MACE-MPA-0 (machine-learned potential) predicts that MoSSe (P-3m1) (remark: doubtful: it includes the strain energy of another functional's geometry) has a ΔE_f of -0.73 eV/atom.
GGA-PBE gives Al5GaAs6 (Cm) (uniaxially strained by -2% along [100]) a cell length a of 14.75 Å, a b of 4.069 Å, a cell parameter along the c axis of 9.732 Å, a crystallographic density D_x of 3.865 g/cm³, a mean NN distance of 2.471 Å and a shortest Ga nearest-neighbour distance of 2.487 Å.